HF on the mixed silicon/titanium-terminated Ti5Si3 (0001) surface was studied in rev-vdW-DF2 (remark: the program warned about an electronic state), where its d_min(F–Ti), adsorbate F to surface Ti equals 2.21 Å and its d(F–H) in the adsorbate equals 1.00 Å.
HF on unpassivated TiC(100) (coverage 0.82 × 10¹⁴ cm⁻², molecular state) was studied in r2SCAN+rVV10 (remark: at best metastable, as a reacted form is lower in r2SCAN+rVV10), where its d_min(F_ads-Ti_surf) equals 2.33 Å and its largest change in F-H bond length on adsorption equals 0.069 Å.
F2/Ti(0001), clean surface (coverage 0.84 per nm², reacted: split into 2 × F (on Ti), 1 F-F bond opened) was studied in r2SCAN+rVV10 (remark: the slab's magnetism is unchecked; the slab's magnetism is probably much exaggerated), where its d_min(F_ads-Ti_surf) equals 2.07 Å.
atomic F adsorbed on TiN(111), with a full layer of O in the places of the next N (adsorbate surface density 1.08 × 10¹⁸ m⁻²) was studied in r2SCAN+rVV10 (remark: an idealized termination; a bond of the surface opens), where its d_min(F_ads-Ti_surf) equals 1.75 Å.
Within r2SCAN+rVV10, TiF4 adsorbate on a hydroxylated TiO2(001) anatase surface with a terminal OH coverage of 4.7 per nm² (coverage 0.78 × 10¹⁴ cm⁻², molecular state) (remark: partly dissociated, with a bond stretched by over 18%; the real surface's reconstruction is left out) is found to have a d_min(F_ads-Ti_surf) of 2.17 Å, a d_min(Ti_ads-O_surf) of 1.92 Å, a min. d(H···F), H-bond with surface O-H as the donor of 1.76 Å and a largest change in Ti-F bond length on adsorption of 0.388 Å.
Within rev-vdW-DF2, HF adsorbed on Si/Ti-terminated C54-TiSi2(131) (axes a < b < c) is found to have a d_min(F–Ti), adsorbate F to surface Ti of 2.13 Å and a d(F–H) in the adsorbate of 1.03 Å.